r2SCAN gives an O atom (neighbours Ga at 1.82 Å (which has 4 O), In at 2.11 Å (5 O), In at 2.27 Å (6 O); 2.36 Å from the defect) at interstitial H (charge -1; as H on metal; nearest metals In at 2.0 Å, Ga at 2.1 Å, In at 2.2 Å, Ga at 2.6 Å and Ga at 3.0 Å) in amorphous InGaZnO_x (In/Ga/Zn molar ratio 2/2/1) (remark: not checked against measurements; a learned potential made the glass; usually not the lowest form at this charge; without the cell's charged background, about 0.2 eV higher per unit of positive charge; with the core hole its sign may differ) an initial-state ΔBE(O 1s) vs. the O mean in the defect-free film of -0.31 eV and an initial-state chemical shift of the O 1s XPS binding energy from the same atom's defect-free value of -0.44 eV.

HSE06-D3//r²SCAN+rVV10 gives trisilylamine adsorbed on Si0.5Ge0.5(100)-(2×1), with one Cl on each dimer atom (coverage 0.82 per nm², reacted: split into Si3NH8Cl (with Cl from the surface, unbound) and H (on Ge), 1 Si-H bond opened) (remark: not checked against measurements; one random arrangement of the alloy; other products may be lower) an adsorption energy with surface reaction, referenced to the gas-phase molecule (exothermic negative) of -0.89 eV.

rev-vdW-DF2 gives the reaction Co(iPr-amd)2* → Co(CH3CH(CH3)NC(CH3)NC(CH3)CH3)(iPr-amd)* + H* on Co/Si-terminated CoSi(100) (iPr-amd: N,N'-diisopropylacetamidinate) a stretched C-H bond length in the TS geometry (bond breaking) of 1.57 Å, a TS imaginary mode frequency with a frozen slab (absolute value) of 699 1/cm, a q_ads(TS), net Bader charge of -1.52 e and a zero-point energy correction to the forward activation energy of -0.16 eV.

RPBE ΔSCF on r²SCAN+rVV10 geometries gives a Hf atom (bonded to 10 C and 2 Cl, and to Ru of the surface) of intact adsorbed HfCp2Cl2 on uncovered (0001) face of ruthenium (adsorbate coverage of 0.99 per nm²) (remark: its lab check passed, but had no case like this; its calibration, in a metal, may not carry over; at best metastable, as a reacted form is lower; less sure for a transition metal in a compound) a Hf 4f7/2 core-level binding energy (CLBE, Fermi-level reference, aligned to one measured peak) of 16.08 eV.

rev-vdW-DF2 predicts that a single Cu-for-Ta substitution 4.2 Å under the terminating Si plane of TaSi2(10-12) (remark: this method missed its lab check on pure metals) has a substitutional energy of Cu at the Ta site (μ_Cu and μ_Ta from the pure solids) of 3.32 eV.

PW6B95-D3(BJ)//ωB97X-D3(BJ) predicts that the gas-phase protolysis MoO2Br2 + (CH3)2NNH2 → MoO2(CH3N(CH3)NH)Br + HBr (remark: the same calculation in ωB97M-V missed its lab check on transition metals' reaction enthalpies) has an enthalpy of reaction at 298 K of 2.7 kJ mol⁻¹.

HSE06-D3(BJ)//r²SCAN+rVV10 predicts that the reaction N-H* + SiMe3(NEt2) → N-SiMe3* + HNEt2 (first ligand exchange) on β-Si3N4(0001) surface with 6.0 NH2/nm² and 6.0 NH/nm² (lateral cell area of 1.50 nm²) (remark: not checked against measurements; the by-product is still bonded) has a reaction energy excluding product desorption (separated reactants to adsorbed products) of 0.98 eV.

vdW-DF2 predicts that GaCl3 adsorbed on the clean Ir(111) surface (not dissociated, surface concentration 0.98E14 cm-2) (remark: at best metastable, as a reacted form is lower in r2SCAN+rVV10) has a closest bonding distance of adsorbate Ga to surface Ir of 2.48 Å.

PBEsol + Landauer transport gives the Σ65 (810)[001] symmetric tilt grain boundary in fcc Cu (remark: the same calculation in r2SCAN missed its lab check; a lower structure may exist; may depend on the cell's size) a specific resistance of 0.0771 fΩ m², a mean electron reflection probability of 7.96 % and a Landauer conductance per unit cross-sectional area of 1.033 ×10¹⁵ S/m².

PBE0-D3(BJ)//ωB97X-D3(BJ) gives the gas-phase electron-impact dissociative ionization C2F5COF + e⁻ → F⁺ + CF3CFCFO + 2e⁻ (parent molecule: pentafluoropropionyl fluoride) a thermodynamic threshold (T = 0 K) of 21.81 eV.

HSE06 (relaxed in HSE06) gives oxygen vacancy (V_O) in amorphous indium zinc oxide with In:Zn = 2:1 (EF at CBM, ½O2 as reference state, 168-atom structure no. 5) (remark: a learned potential made the glass; not checked against measurements; corrected for the glass's own relaxation) a formation plus migration energy for long-range diffusion, from the lowest-energy site, charge state +2 of 2.32 eV.

r²SCAN + Boltzmann transport with a constant relaxation time predicts that Bi2Ir2O7 (bismuth iridate) (Fd-3m) (cell and coordinates from the r²SCAN meta-GGA) (remark: this method missed its lab check on Hall coefficients for a constant mean free path) has an ordinary Hall coefficient for ωcτ ≪ 1 at 295 K (RH < 0 for electrons) of 3.20 ×10⁻¹⁰ m³/C.